First-principles data

NbGeSb (P4/nmm, #129) was studied in r²SCAN, where its magnetic moment equals 0.00 μB/atom. Mg2BN2Br (C2/c, #15) was studied in HSE06, where its theoretical band gap equals 4.62 eV. calcium platinum phosphide (CaPt6P2) (Pa-3, #205) was studied in r²SCAN, where its density equals 13.93 g/cm³, its energy above competing phases equals -12 meV/atom, its cohesive energy equals 5.51 eV/atom and its states at Fermi level equals 0.33 per eV per atom. AlZnAsSe (Pmn2_1, #31) (bands: hse06, direction: fastest, kelvin: 300, field: 100, length: 50) was studied in ensemble Monte Carlo (on r2SCAN's valleys corrected by HSE06), where its maximum drift velocity of electrons equals 1.12 10⁷ cm/s, its field at which electrons reach 90% of their maximum velocity equals 14 kV/cm, its fall of the electrons' velocity between the field of its maximum and twice that field equals 9 %, its drift velocity of electrons at 100 kV/cm equals 1.08 10⁷ cm/s, its mean energy of electrons at 100 kV/cm equals 0.355 eV and its mean velocity of electrons over their first 50 nm at 100 kV/cm equals 2.20 10⁷ cm/s. Within r2SCAN+rVV10, the (101) surface of barium oxide (Ba3O2) (I4_1md, #109) is found to have a surface energy of 0.40 J/m2. Within rev-vdW-DF2, potassium rhodium arsenide (KRhAs) (P4/nmm, #129) is found to have a volume of 27.4 Å³/atom. The (112) surface of titanium rhodium silicide (TiRhSi) (Pnma, #62) was studied in r²SCAN, where its work function equals 4.52 eV. Within r2SCAN+rVV10, MgAs2 (P21/c) is found to have a shear modulus of 18 GPa and a Young's modulus of 47 GPa. Within r²SCAN, double perovskite Sc2MnNiO6 is found to have a bulk modulus of 203 GPa. Within r²SCAN, ordered Hf0.5Zr0.5O2 (P2_1, #4) is found to have a largest coupling of a longitudinal thickness vibration of 2.8 %, a largest longitudinal piezoelectric strain coefficient of 3.1 pC/N, a largest longitudinal piezoelectric stress coefficient of 1.44 C/m², a largest transverse coefficient e31,f of a clamped film of 1.51 C/m², a largest longitudinal piezoelectric voltage coefficient of 15.4 mV m/N and a largest harvesting figure e31,f²/ε of 10.2 GPa. Within r²SCAN, yttrium aluminum oxide (Y4Al4O11) (P1, #1) is found to have a lattice thermal conductivity along a at 300 K by the Boltzmann equation in r2SCAN of 9.28 W/(m K), a lattice thermal conductivity along b at 300 K by the Boltzmann equation in r2SCAN of 7.57 W/(m K), a lattice thermal conductivity along c at 300 K by the Boltzmann equation in r2SCAN of 10.41 W/(m K), a free path beyond which half of the heat is carried at 300 K by the Boltzmann equation in r2SCAN of 97.9 nm, a mean lattice thermal conductivity with one isotope of each element at 300 K by the Boltzmann equation in r2SCAN of 9.09 W/(m K) and a share of the heat-carrying phonons' scattering that is by four-phonon collisions at 300 K by the Boltzmann equation in r2SCAN of 3.0 %. Within PBE0, CoTi2O10P2 (P2_1/c, #14) is found to have a band gap by PBE0 of 4.82 eV.